First-principles data

Crystal & Case & Functional & Remark & Infrared intensity gained (per cell, as that of one line of the same height) [km/mol] \\
\hline
Si(111) slab with H atoms on the remaining surface sites & gain peak (mostly the symmetric Si-H stretch of SiH3 bonded to Si) in the infrared difference spectrum (after less before, reacting groups only, field normal to the surface, 20 cm-1 line width) of the step SiH4(g) → SiH3* + H* (at two neighbouring top atoms (bare Si and bare Si)), computational cell 1.2 nm² in area & r2SCAN+rVV10 & not checked against measurements; this method's intensities are noisy on Si and Ge, and weak ones by twofold or more; the product may have lower forms & 22 \\